First-principles data

Calculations on Hf2TaTiV4Ge4 (Amm2) with LDA (remark: doubtful: it includes the strain energy of another functional's geometry) yield an energy of mixing from HfTiV2Ge2 and HfTaV2Ge2 in the Cmcm structure of -8.838 meV/atom.